Simulation summary

r2SCAN+D3(BJ) predicts that Ga substituting for Cd in K2CdAsH (P21/m) (1 in 8) has a substitution energy of 0.78 eV.

BEEF-vdW gives La3Ag2NiGa2Sn (Amm2) a volume of 24.1 Å³/atom.

PET-OMat-S+D3(BJ) (machine-learned potential) predicts that Ga3In2P2Sb3 (#8) has an elastic Debye temperature of 256.2 K.

r2SCAN+D4 gives the (101) Zn2Cu4Ca surface (#139) (7.8 Å film) a calculated band gap of 0.00 eV.

DFT (LDA) gives IrRuSrSi2 (#119) a density of states within about 0.4 eV of the Fermi level of 0.405 states/eV per atom.

optB88-vdW gives the (100) surface of YPd2Zn4 (P42/mnm) (7.3 Å film) (remark: doubtful) a density of states within about 0.2 eV of the Fermi level of 0.603 states/eV per atom.

DFT-HSE06 predicts that the (110) surface of SrSbS2I (P21/m) (12.6 Å film) has an electron affinity of 3.75 eV.

r2SCAN+D3(BJ) gives In2Sb4Se4Te5 (Cm) a formation energy of -0.28 eV/atom.

HISS predicts that CoCrNb2 (#123) has a calculated band gap of 0.00 eV.

DFT-HSE06 gives In2CdAlAg4La2 (#99) a calculated band gap of 0.00 eV.

PET-OMat-S (machine-learned potential) predicts that the (11-20) Ni2IrLa surface (#160) (4.2 Å film) has a surface energy of 1.50 J/m2.

PET-OMat-S (machine-learned potential) gives GaInHg4Ag2Se8 (#6) a formation energy of -0.31 eV/atom.

HSE06+D3 gives Ga2TeSe (#62) a lattice constant a of 16.99 Å, a lattice constant b of 3.922 Å, a lattice constant c of 6.771 Å, a density of 5.095 g/cm³, a mean distance to the nearest neighbour of 2.499 Å and a mean spacing of the layers of 8.495 Å.

DFT-PBEsol gives a neutral As vacancy in Ca2Cu2AsSb (P-6m2) (24-atom cell, from the pure elements) a formation energy of 3.58 eV.

vdW-DF2 predicts that Sc3RuCo2Sn3 (P-62m) (remark: doubtful: it includes the strain energy of another functional's geometry) has a formation energy of -0.21 eV/atom.

MS-PBEl predicts that the (111) L12 Rh3Ti surface (11.0 Å film) has a work function of 4.55 eV.

DFT-r2SCAN gives CuPtSb (Cmce) a volume of 17.6 Å³/atom.

DFT-HSE06 predicts that La substituting for Ba (17-fold site) in Ba3Ag8Ga3 (P-1) (1 in 6) has a density of states within about 0.4 eV of the Fermi level of 0.421 states/eV per atom.

DFT-r2SCAN predicts that Cu9YCa2 (#12) has a density of states within about 0.4 eV of the Fermi level of 0.481 states/eV per atom.

OFR2 gives TaCl3Br (C2/m) a calculated band gap of 1.27 eV.

DFT-r2SCAN gives the (010) PdPtTe2Se2 surface (#14) (9.8 Å film) a work function of 4.97 eV.

HSE06+D3 gives an isolated sheet of MgI2 (#166) (1 layer) a mean distance to the nearest neighbour of 2.919 Å, a height between the outermost atoms of 3.324 Å and a lattice constant a of 4.157 Å.

r2SCAN+D3(BJ) predicts that the (100) La5NS4 surface (#166) (13.6 Å film) has a surface energy of 1.42 J/m2.

PET-MAD-S 1.6 (machine-learned potential) gives the (010) Cu5RuTi6 surface (#35) (19.6 Å film) a surface energy of 1.91 J/m2.